Mg6Zn5In intermetallic (P2/m, #10); r2SCAN meta-GGA; bandwidth of hyperbolic dispersion 0.00 eV; average interband ε₂ between 800 and 2500 nm 52